With DFT (r2SCAN), we obtain for a Pt dopant on a Si site (PtSi) in α-quartz silica (space group P3₂21) (M_tot = 1 μ_B at q = -3, M_tot = 0 μ_B at q = -4) (remark: one charge is never the lowest (negative U); an unsure charge correction; such energies were too low in their lab check) a vertical photoionization energy for electron emission from charge state -4 of 1.56 eV and a classical (Franck-Condon) emission energy for radiative hole capture at charge -4 of 5.04 eV.

With ωB97M(2)//PBE0-D3(BJ), we obtain for the gas-phase reaction Al(C2H5)2(EtCp) → Al(cyclo[C(CH2CH2)CHCHCHCH])(C2H5) + C2H6 (remark: the same calculation in ωB97M-V missed its lab check on main-group barriers) an activation enthalpy at 298 K (one step) of 210.6 kJ/mol.

With DFT (PBEsol), we obtain for the band of the rock of CH3 bonded to C (mixed with the C-C stretch of CH3 bonded to C; N-C stretch of CH3 bonded to N; the 3rd highest in wavenumber of 4 such; one mode per cell) at the reacting site after the step Si-H* + Hf(NEtMe)4 → Si-Hf(NEtMe)3* + HNEtMe on 2×1-reconstructed (100) face of silicon with one hydrogen atom chemisorbed on every dimer atom (cell area 1.2 nm²) (remark: not checked against measurements; the product may have lower forms) an infrared intensity I_⊥ (per cell, field perpendicular to the surface plane) of 0.2 km/mol.

With RPBE + harmonic transition-state theory on rescaled r2SCAN geometries and vibrations, we obtain for Oᵢ diffusion in ruthenium (space group P6₃/mmc) (fastest direction: [001], at 1 bar H₂O and 1 bar H₂, dilute limit, compound formation neglected) (remark: the same calculation in r2SCAN missed its lab check on diffusivities; reaching this path from the most stable site may cost more) a log₁₀ of the permeability Φ (atoms m⁻¹ s⁻¹) at 100 °C of -44.2, a log₁₀ of the permeability Φ (atoms m⁻¹ s⁻¹) at 400 °C of -15.5 and a log₁₀ of the permeability Φ (atoms m⁻¹ s⁻¹) at 800 °C of -2.1.

Calculations on the loss of one F atom from adsorbed SiF₂I to the Ni/Si-terminated NiSi(111) surface, leaving SiFI* and F* with harmonic transition-state theory on r2SCAN+rVV10//rev-vdW-DF2 (remark: the same calculation in rev-vdW-DF2 missed its lab check on barriers) yield a decadic logarithm of the forward rate coefficient in s⁻¹ at 200 °C of 3.5, a decadic logarithm of the forward rate coefficient in s⁻¹ at 300 °C of 5.0 and a decadic logarithm of the forward rate coefficient in s⁻¹ at 400 °C of 6.2.

With transition-state theory with Eckart tunneling on PW6B95-D3(BJ)//ωB97X-D3(BJ), we obtain for the gas-phase oxidative addition Rh(C2H4)Cp + CH4 → RhH(C2H4)(CH3)Cp (remark: the same calculation in ωB97M-V missed its lab check on rates; may be far slower at low pressure) a common logarithm of the high-pressure limiting rate coefficient in cm³ molecule⁻¹ s⁻¹ at 100 °C of -14.9, a common logarithm of the high-pressure limiting rate coefficient in cm³ molecule⁻¹ s⁻¹ at 200 °C of -14.5, a common logarithm of the high-pressure limiting rate coefficient in cm³ molecule⁻¹ s⁻¹ at 300 °C of -14.2 and a common logarithm of the high-pressure limiting rate coefficient in cm³ molecule⁻¹ s⁻¹ at 400 °C of -14.0.

With ωB97X-D3(BJ), we obtain for gaseous WF5(NHMe) (name: pentafluoro(methylamido)tungsten) a ∠(F–W–N)_max of 176 °.

With PBEsol on rescaled r2SCAN geometries, we obtain for an unsupported nanowire of diameter 0.43 nm with its axis along [100], made of Ru₂Si (space group Pnma) (6 atoms/cell, cell formula Ru₄Si₂) (remark: this method missed its lab check on elements' work functions) a work function Φ of 4.55 eV.

With B2GP-PLYP-D3(BJ)//ωB97X-D3(BJ), we obtain for the gas-phase dissociative electron attachment e⁻ + SiCl3(OAc) → SiCl3⁻ + OAc (remark: not checked against measurements) a thermochemical onset at 0 K of 2.10 eV.

Calculations on an Al atom (bonded to 6 O at 1.84 to 2.07 Å; 5.1 Å into the amorphous Al2O3 from the interface) in a stack of a-Al₂O₃/ML-WSe₂ with PBEsol ΔSCF on HSE06+D3(BJ) geometries (remark: atoms' shifts narrowly missed their lab check; one small model of the interface; the frozen core made Al's shifts 12% off in test molecules) yield an Al 2p BE shift (reference: mean peak position inside the amorphous Al₂O₃ film) of 0.13 eV, an Al 2p binding-energy shift in the initial-state approximation, referenced to the mean line inside the amorphous Al₂O₃ layer of 0.20 eV and a final-state contribution to the Al 2p core-level shift relative to the mean line inside the amorphous Al₂O₃ of -0.07 eV.

Calculations on Fᵢ diffusion in titanium aluminide (space group P4/mmm) with r2SCAN+rVV10 on rescaled r2SCAN geometries (remark: not checked against measurements; run without spin, though r2SCAN would give the crystal moments) yield an E_m (3D diffusion, without ZPE) of 0.72 eV and an activation energy for three-dimensional migration including r2SCAN zero-point energy of 0.70 eV.

With DFT (r2SCAN), we obtain for a free-standing 0.92 nm thick (111) film of Al (space group Fm-3m) (4 atomic layers) a relaxed interlayer spacing d_1,2 (layers numbered from the top) of 2.332 Å, a relaxed interlayer spacing d_2,3 (layers numbered from the top) of 2.311 Å and a relaxed interlayer spacing d_3,4 (layers numbered from the top) of 2.332 Å.